Computed values

We ran LAK on r2SCAN geometries on a Zn atom (bonded to 3 O; 3.28 Å from the defect) at an O vacancy (charge +2; the missing O was bonded to 1 In and 2 Ga; nearest metals In at 2.5 Å, Ga at 2.6 Å, Ga at 2.8 Å, Zn at 3.3 Å and Zn at 3.3 Å) in low-density non-crystalline InGaZnO4 (mass density 4.75 g/cm³) (remark: such values missed their lab check; a learned potential made the glass) and found that its ⁶⁷Zn NMR quadrupolar coupling parameter C_Q is 52.2 MHz.